First-principles data

Q: What does GW (G₀W₀@r2SCAN) give for HgAlSbTe (R3m)?
A: The calculated band gap is 0.97 eV.

Task: estimate the SOGGA result for tetragonal As2 Ba2 O1 Pb2 (I4/mmm) (lattice fixed to that of Ba₂Ca₂As₂O).
Answer: calculated band gap 0.00 eV

Q: What does HSE give for B2 RhAl ([110] axis strained uniaxially by -2%)?
A: The calculated band gap is 0.00 eV.

Task: estimate the r2SCAN+D3(BJ) result for rhombohedral O12 Ti6 W1 (R-3).
Answer: calculated band gap 0.00 eV

Task: estimate the HSE result for rhombohedral As2 B2 Ba1 O7 (R32).
Answer: calculated band gap 5.06 eV

Task: estimate the rSCAN result for SrCaHf2O6 (Imm2).
Answer: calculated band gap 4.70 eV

Q: What does GW (G₀W₀@r2SCAN) give for delafossite AgInO₂ ([1-100] axis strained uniaxially by -2.4%)?
A: The calculated band gap is 1.66 eV.
Experimentally, unstrained AgInO2 (R-3m) has a band gap of 2.0 eV.

Task: estimate the evGW0@r2SCAN result for ferroelectric LiTaO₃ (R3c) (-0.8% isotropic strain within the (10-10) plane).
Answer: calculated band gap 5.93 eV
In the lab, unstrained LiTaO3 (R3c) shows a band gap of 4.6 eV.

Task: estimate the HISS result for tetragonal Au2 B1 C1 In2 Ni4 (I4/mmm).
Answer: calculated band gap 0.00 eV

Task: estimate the r²SCAN result for CdMg4SeTe4 (I4/mmm) (at 4 GPa).
Answer: calculated band gap 0.64 eV

Q: What does GGA-PBEsol give for tetragonal Al1 As2 B1 (P-4m2) (+1% isotropic strain within the (001) plane)?
A: The calculated band gap is 0.57 eV.

Task: estimate the HSE result for orthorhombic Sb2 Te5 (Fdd2) (lattice fixed to that of As₂Te₅) (remark: doubtful: it relaxed to a cell whose proportions differ from the given one's by over 8%).
Answer: calculated band gap 1.77 eV

Q: What does HSE give for cubic Au1 Ga1 Ti1 (F-43m)?
A: The calculated band gap is 0.98 eV.

Q: What does r²SCAN give for monoclinic Ga1 V1 (P2₁/m)?
A: The calculated band gap is 0.00 eV.
Measurements on Ga1 V1 (phase not stated) find a band gap of 0 eV (a metal, no gap).

Task: estimate the HSE result for hexagonal As3 Ga2 In1 (P6₃mc).
Answer: calculated band gap 0.66 eV

Task: estimate the DFT-LDA result for trigonal Cd1 Mg1 S3 Sn1 (P3m1).
Answer: calculated band gap 0.39 eV

Q: What does HSE12s give for tetragonal Mg1 Pd2 Zn1 (P4/mmm)?
A: The calculated band gap is 0.00 eV.

Task: estimate the HSE result for rhombohedral Cd1 Pb1 Se2 (R-3m) ([0001] axis strained uniaxially by +1%).
Answer: calculated band gap 0.99 eV

Task: estimate the HSEsol result for tetragonal Co1 Mn2 Zn1 (P4mm).
Answer: calculated band gap 0.00 eV

Task: estimate the GGA-PBEsol result for La2PdSi3 (Pmm2) (+3% biaxial strain in the (001) plane, other dimensions held).
Answer: calculated band gap 0.00 eV

Q: What does rMGGAC give for cubic Be4 O1 Te3 (P-43m)?
A: The calculated band gap is 0.38 eV.

Q: What does HSE give for tetragonal Li1 Pd2 Y6 Zn3 (I4mm) (lattice fixed to that of Y₆Pd₂LiAg₃)?
A: The calculated band gap is 0.00 eV.

Q: What does GW (G₀W₀@PBE) give for Ga5B3P8 (R3m) (on the lattice of Ga5B3As8)?
A: The calculated band gap is 1.38 eV.

Task: estimate the PBEsol+DMFT result for CrZnSn2O6 (R3).
Answer: calculated band gap 0.00 eV

Task: estimate the MS-PBEl result for monoclinic Au4 Cr1 (C2/m) (+4.5% isotropic strain within the (001) plane).
Answer: calculated band gap 0.00 eV

Q: What does HSE give for tetragonal Cd1 In2 Ti2 Zr1 (I4/mmm)?
A: The calculated band gap is 0.00 eV.

Q: What does HSE06+D3(BJ) give for monoclinic S1 Se3 Ti2 (Pm)?
A: The calculated band gap is 0.00 eV.

Task: estimate the r2SCAN+SOC result for hexagonal N3 Ti1 W1 Zr1 (P-6).
Answer: calculated band gap 0.00 eV

Task: estimate the HSE12s result for tetragonal Si1 Ta1 (I4₁md).
Answer: calculated band gap 0.00 eV

Task: estimate the HSE03 result for orthorhombic Nb5 Ti1 (Cmmm) (under an applied pressure of 5 GPa).
Answer: calculated band gap 0.00 eV

Q: What does LMBJ give for Li2ZnIn2Se4S (Cm)?
A: The calculated band gap is 2.60 eV.

Task: estimate the GGA-PBEsol result for monoclinic B1 Bi1 S4 Sr1 (C2/m) (+1.2% isotropic strain within the (100) plane).
Answer: calculated band gap 1.44 eV